DFT (LDA) run on Sb4Se3Te3, sheet (remark: doubtful: the gap is so narrow that the bands may be inverted) finished: electron effective mass m* = 0.10 mₑ
rVV10 run on GeSb2S4 in R3m (remark: doubtful: the gap is so narrow that the bands may be inverted) finished: electron effective mass m* = 3.51 mₑ
DFT (PBE) run on Al4GaSb5 in R3m, +1.5% isotropic strain within the (0001) plane (remark: doubtful: the gap is so narrow that the bands may be inverted) finished: electron effective mass m* = 0.04 mₑ
DFT (PBE) run on AlScN2 in R-3m finished: electron effective mass m* = 0.37 mₑ
PBE+U run on Pb3HfTi2O9 in Cmm2 (remark: doubtful) finished: electron effective mass m* = 1.00 mₑ
PBEsol+D3(BJ) run on HgCs2Cl4 in P21, +1.6% isotropic strain within the (010) plane (remark: doubtful: it relaxed to a cell whose proportions differ from the given one's by over 8%) finished: electron effective mass m* = 0.54 mₑ
mBJ run on Al6GaBP8 in P-42m finished: electron effective mass m* = 0.27 mₑ
WC run on matlockite PbFCl finished: electron effective mass m* = 0.45 mₑ
DFT (r2SCAN) run on Hg2FI in I4mm finished: electron effective mass m* = 0.70 mₑ
DFT (PBEsol) run on AlGa2P3 in Cmc21, +1.6% isotropic strain within the (100) plane finished: electron effective mass m* = 0.34 mₑ
DFT (LDA) run on ZnMnCdSe3 in Imm2 (remark: not the ground state; doubtful: the gap is so narrow that the bands may be inverted) finished: electron effective mass m* = 0.24 mₑ
DFT (PBEsol) run on Cd4PbS5 in C2/m finished: electron effective mass m* = 0.28 mₑ
DFT (r2SCAN) run on LaLuV2O8 in I-4m2 finished: electron effective mass m* = 1.23 mₑ
PBE+D3(BJ)-ATM run on BaSrHf2O6 in P4/mmm, +2% uniaxial strain along [010] finished: electron effective mass m* = 0.48 mₑ
DFT (PBEsol) run on Ti2LaNaO6 in I-42m finished: electron effective mass m* = 0.70 mₑ
DFT (PBE) run on Si5GeN8 in Pm, +4.5% (001) biaxial strain, out-of-plane dimension fixed finished: electron effective mass m* = 0.39 mₑ
DFT (PBE) run on 4H-SiC, -0.5% isotropic strain within the (10-10) plane (remark: doubtful) finished: electron effective mass m* = 0.36 mₑ; vs experimental value: unstrained SiC (4H, P63mc): electron mass 0.36 m_e (300 K)
DFT (PBE) run on InScYN3 in P3m1 finished: electron effective mass m* = 0.48 mₑ
DFT (PBE) run on Ta2CuLiO6 in R3 finished: electron effective mass m* = 0.87 mₑ
GLLB-SC run on Mg3ZnS3Se in Pmm2, -2% biaxial strain in the (001) plane finished: electron effective mass m* = 0.27 mₑ
DFT (LDA) run on Cd4S2SeTe in Cm (remark: doubtful: the gap is so narrow that the bands may be inverted) finished: electron effective mass m* = 0.05 mₑ
PBE+D3(BJ) run on AlB7P8 in Fmm2 finished: electron effective mass m* = 0.27 mₑ
WC run on Ga3PAs2 in P3m1 finished: electron effective mass m* = 0.05 mₑ
DFT (PBE) run on MgCaAsBr in Pmm2 (remark: doubtful: it relaxed to a cell whose proportions differ from the given one's by over 8%) finished: electron effective mass m* = 0.21 mₑ